r2SCAN+rVV10 run on orthorhombic CuMg2InS4 (space group Pmn21) finished: E_form = -1.12 eV per atom
isotropic Eliashberg theory in r2SCAN run on tetragonal NdZnGa3 (space group I4mm) finished: superconducting critical temperature Tc (isotropic Migdal–Eliashberg, r2SCAN, with any spin–orbit coupling correction) = 0.0 K
r2SCAN with the gap of HSE06, with independent particles run on tetragonal Sr2YTaO6 (space group I4/m) finished: maximum principal long-wavelength index of refraction = 1.97, Wemple–DiDomenico oscillator energy = 9.8 eV
r2SCAN, from the Fermi surface run on monoclinic Li6Hg3In (space group P21/m) finished: average plasma frequency ωp = 4.83 eV